Calculated properties

The reaction [C4H7O]* + HfCp(NMe2)3 → NMe2* + [C4H7O]Hf(C5H5)(NMe2)2* (HfCp(NMe2)3 = (cyclopentadienyl)tris(dimethylamido)hafnium) at a full inhibitor layer of butanal (bound by butanal → C4H7O* + ½ H2; 3.8 per nm²) on clean Ru(0001) (10 Pa gas pressure, 1.57 nm² cell) was studied in transition-state theory on r²SCAN+rVV10 (remark: not checked against measurements; an unconfirmed saddle; with estimated vibrations), where its log10(A / s⁻¹) for the reaction from the adsorbed state at 250 °C equals 8.4 and its log10 of the first-order rate constant for reaction of the adsorbed species, in s⁻¹, at 250 °C equals -14.6.

The reaction Mo(CO)6 → Mo(CO)5* + CO* at a full inhibitor layer of butylphosphonic acid (bound by BuPO3H2 → PC4H10O3* + ½ H2; 5.9 per nm²) on clean Mo(110) (10 Pa gas pressure, 1.54 nm² cell) was studied in transition-state theory on r²SCAN+rVV10 (remark: not checked against measurements; a surface atom is drawn up, over an unknown barrier; from a constrained structure, not a true saddle; the inhibitors move aside, over an unknown barrier; with estimated vibrations), where its log10(A / s⁻¹) for the reaction from the adsorbed state at 250 °C equals 9.0 and its log10 of the first-order rate constant for reaction of the adsorbed species, in s⁻¹, at 250 °C equals -63.2.

The reaction CoCp2 → Co(C5H5)* + C5H5* (CoCp2 = bis(cyclopentadienyl)cobalt) on bare Cu(111) (0.88 nm² cell, gas at 10 Pa) was studied in transition-state theory on r²SCAN+rVV10 (remark: this method missed its lab check on sticking probabilities; a higher saddle may lie on the way; an unconfirmed saddle; with estimated vibrations), where its log10(A / s⁻¹) for the reaction from the adsorbed state at 250 °C equals 13.3 and its log10 of the first-order rate constant for reaction of the adsorbed species, in s⁻¹, at 250 °C equals 1.8.

Within transition-state theory on r²SCAN+rVV10, the reaction AlMe2(OiPr) → AlC4H10O* + CH3* (AlMe2(OiPr) = isopropoxodimethylaluminium) at a full inhibitor layer of bis(dimethylamino)dimethylsilane (bound by SiMe2(NMe2)2 → SiC4H12N* + C2H6N*; 1.3 per nm²), less one molecule per cell, on clean W(110) (10 Pa gas pressure, 1.48 nm² cell) (remark: not checked against measurements; with estimated vibrations) is found to have a log10(A / s⁻¹) for the reaction from the adsorbed state at 250 °C of 13.1 and a log10 of the first-order rate constant for reaction of the adsorbed species, in s⁻¹, at 250 °C of 12.0.

Within transition-state theory on r²SCAN+rVV10, the reaction O-H* + Hf(MeCp)2Me(OMe) → O-Hf(MeCp)2Me* + MeOH (Hf(MeCp)2Me(OMe) = methoxo(methyl)bis(methylcyclopentadienyl)hafnium) at a full inhibitor layer of butylphosphonic acid (bound by BuPO3H2 + OH* → PC4H10O3* + H2O; 3.4 per nm²) on amorphous SiO2 with 4.1 OH per nm² (1.45 nm² cell, gas at 10 Pa) (remark: not checked against measurements; a higher saddle may lie on the way; a spectator ligand has slipped on or left its metal; an unconfirmed saddle; one patch of a glass that a learned potential made; the slab has a lower form; with estimated vibrations) is found to have a log10(A / s⁻¹) for the reaction from the adsorbed state at 250 °C of 10.1 and a log10 of the first-order rate constant for reaction of the adsorbed species, in s⁻¹, at 250 °C of -21.6.

The reaction Hf(NMe2)4 → Hf(NMe2)3* + NMe2* (Hf(NMe2)4 = tetrakis(dimethylamido)hafnium) at a full inhibitor layer of acetylacetone (enol) (bound by Hacac + OH* → C5H7O2* + H2O; 2.8 per nm²) on Cu native-oxide surrogate, Cu2O(100) with 5.6 bridging OH per square nanometer (10 Pa gas pressure, 1.43 nm² cell) was studied in transition-state theory on r²SCAN+rVV10 (remark: not checked against measurements; a higher saddle may lie on the way; an unconfirmed saddle; with estimated vibrations), where its log10(A / s⁻¹) for the reaction from the adsorbed state at 250 °C equals 9.9 and its log10 of the first-order rate constant for reaction of the adsorbed species, in s⁻¹, at 250 °C equals -17.7.

Within transition-state theory on r²SCAN+rVV10, the reaction [C2H3O2]* + TiCl4 → Cl* + [C2H3O2]TiCl3 at a full inhibitor layer of acetic acid (bound by AcOH + NH2* → C2H3O2* + NH3; 4.3 per nm²), less one molecule per cell, on amorphous Si3N4, surface groups: 4.3 NH2/nm² + 4.3 NH/nm² (10 Pa gas pressure, 1.16 nm² cell) (remark: not checked against measurements; its edge-sharing tetrahedra may be unusually reactive; one patch of a glass that a learned potential made; the slab has a lower form; with estimated vibrations) is found to have a log10(A / s⁻¹) for the reaction from the adsorbed state at 250 °C of 13.1 and a log10 of the first-order rate constant for reaction of the adsorbed species, in s⁻¹, at 250 °C of -8.7.

Within transition-state theory on r²SCAN+rVV10, the reaction O-[C4H12NSi]* + HfI4 → O-HfI3* + [C4H12NSi]I at a full inhibitor layer of bis(dimethylamino)dimethylsilane (bound by SiMe2(NMe2)2 + H* → SiC4H12N* + C2H7N; 1.7 per nm²), less one molecule per cell, on a-HfO2 with an OH site density of 6.7 sites/nm² (10 Pa gas pressure, 1.19 nm² cell) (remark: not checked against measurements; one patch of a glass that a learned potential made; with estimated vibrations) is found to have a log10(A / s⁻¹) for the reaction from the adsorbed state at 250 °C of 13.1 and a log10 of the first-order rate constant for reaction of the adsorbed species, in s⁻¹, at 250 °C of -1.6.

Within transition-state theory on r²SCAN+rVV10, the reaction Hf(NMe2)4 → Hf(NMe2)3* + NMe2* (Hf(NMe2)4 = tetrakis(dimethylamido)hafnium) at a full inhibitor layer of ethanol (bound by EtOH + OH* → C2H5O* + H2O; 3.4 per nm²), less one molecule per cell, on amorphous MoO3 with 4.1 OH per nm² (a model of molybdenum's native oxide) (1.46 nm² cell, gas at 10 Pa) (remark: not checked against measurements; a structure isn't fully relaxed; from a constrained structure, not a true saddle; one patch of a glass that a learned potential made; with estimated vibrations) is found to have a log10(A / s⁻¹) for the reaction from the adsorbed state at 250 °C of 11.2 and a log10 of the first-order rate constant for reaction of the adsorbed species, in s⁻¹, at 250 °C of 5.7.

Within transition-state theory on r²SCAN+rVV10, the reaction SiMe3(NMe2) → C5H14NSi* + H* (by C-H scission, with the H going to the surface's N; SiMe3(NMe2) = (dimethylamino)trimethylsilane) on bare TiN(100) (1.16 nm² cell, gas at 10 Pa) (remark: this method missed its lab check on sticking probabilities; with estimated vibrations) is found to have a log10(A / s⁻¹) for the reaction from the adsorbed state at 250 °C of 12.3 and a log10 of the first-order rate constant for reaction of the adsorbed species, in s⁻¹, at 250 °C of 3.2.

The reaction HfCp2Me2 → Hf(C5H5)2Me* + Me* (HfCp2Me2 = bis(cyclopentadienyl)dimethylhafnium) on amorphous Ta2O5 with 4.7 OH per nm² (1.27 nm² cell, gas at 10 Pa) was studied in transition-state theory on r²SCAN+rVV10 (remark: this method missed its lab check on sticking probabilities; one patch of a glass that a learned potential made; the slab has a lower form; with estimated vibrations), where its log10(A / s⁻¹) for the reaction from the adsorbed state at 250 °C equals 12.5 and its log10 of the first-order rate constant for reaction of the adsorbed species, in s⁻¹, at 250 °C equals 5.4.

The reaction N-H* + Hf(NMe2)4 → N-Hf(NMe2)3* + HNMe2 (Hf(NMe2)4 = tetrakis(dimethylamido)hafnium) on amorphous Si2N2O with surface coverages of 1.7 nm⁻² for NH2, 3.4 nm⁻² for OH and 3.4 nm⁻² for NH (10 Pa gas pressure, 1.18 nm² cell) was studied in transition-state theory on r²SCAN+rVV10 (remark: this method missed its lab check on sticking probabilities; crowded by its periodic images; its edge-sharing tetrahedra may be unusually reactive; one patch of a glass that a learned potential made; the adsorbed molecule has a nearly broken bond; the saddle may be that of another motion; the slab has a lower form; with estimated vibrations), where its log10(A / s⁻¹) for the reaction from the adsorbed state at 250 °C equals 11.3 and its log10 of the first-order rate constant for reaction of the adsorbed species, in s⁻¹, at 250 °C equals 6.4.

Within transition-state theory on r²SCAN+rVV10, the reaction H2 → H* + H* on amorphous WO3 slab with a surface OH density of 4.1 per nm², modeling the native oxide on tungsten (10 Pa gas pressure, 1.46 nm² cell) (remark: this method missed its lab check on barriers; one patch of a glass that a learned potential made; with estimated vibrations) is found to have a log10(A / s⁻¹) for the reaction from the adsorbed state at 250 °C of 12.3 and a log10 of the first-order rate constant for reaction of the adsorbed species, in s⁻¹, at 250 °C of -4.2.

The reaction BuSH → SH* + C4H9* (BuSH = butanethiol) on bare Ta(110) (1.23 nm² cell, gas at 10 Pa) was studied in transition-state theory on r²SCAN+rVV10 (remark: this method missed its lab check on sticking probabilities; a lower path may exist; with estimated vibrations), where its log10(A / s⁻¹) for the reaction from the adsorbed state at 250 °C equals 12.5 and its log10 of the first-order rate constant for reaction of the adsorbed species, in s⁻¹, at 250 °C equals 7.8.

Within transition-state theory on r²SCAN+rVV10, the reaction O-H* + Hf(MeCp)2Me(OMe) → O-Hf(MeCp)2(OMe)* + CH4 (Hf(MeCp)2Me(OMe) = methoxo(methyl)bis(methylcyclopentadienyl)hafnium) on a-TiO2 with an OH site density of 4.1 sites/nm² (10 Pa gas pressure, 1.46 nm² cell) (remark: this method missed its lab check on sticking probabilities; one patch of a glass that a learned potential made) is found to have a log10(A / s⁻¹) for the reaction from the adsorbed state at 250 °C of 13.0 and a log10 of the first-order rate constant for reaction of the adsorbed species, in s⁻¹, at 250 °C of 9.7.

The reaction MeSH → SMe* + H* (by S-H scission; MeSH = methanethiol) on a-Al2O3 with an OH site density of 7.2 sites/nm² (10 Pa gas pressure, 1.11 nm² cell) was studied in transition-state theory on r²SCAN+rVV10 (remark: this method missed its lab check on sticking probabilities; one patch of a glass that a learned potential made; the slab has a lower form; with estimated vibrations), where its log10(A / s⁻¹) for the reaction from the adsorbed state at 250 °C equals 13.7 and its log10 of the first-order rate constant for reaction of the adsorbed species, in s⁻¹, at 250 °C equals 6.2.

Within transition-state theory on r²SCAN+rVV10, the reaction N-H* + Mo(NtBu)2(NMe2)2 → N-Mo(NtBu)(NHtBu)(NMe2)2* (Mo(NtBu)2(NMe2)2 = bis(tert-butylimido)bis(dimethylamido)molybdenum) on AlN(0001), with NH2 on three in four of the top Al atoms and NH3 on the rest (1.00 nm² cell, gas at 10 Pa) (remark: this method missed its lab check on sticking probabilities; a lower path may exist; crowded by its periodic images; the polar slab has an unscreened field; the saddle may be that of another motion; with estimated vibrations) is found to have a log10(A / s⁻¹) for the reaction from the adsorbed state at 250 °C of 8.9 and a log10 of the first-order rate constant for reaction of the adsorbed species, in s⁻¹, at 250 °C of -10.4.

The reaction BuSH → SBu* + H* (by S-H scission, opening one of the surface's Si-Si bonds; BuSH = butanethiol) on H/Si(110) (1 H on each first-layer Si) (10 Pa gas pressure, 1.25 nm² cell) was studied in transition-state theory on r²SCAN+rVV10 (remark: this method missed its lab check on sticking probabilities), where its log10(A / s⁻¹) for the reaction from the adsorbed state at 250 °C equals 11.6 and its log10 of the first-order rate constant for reaction of the adsorbed species, in s⁻¹, at 250 °C equals -4.6.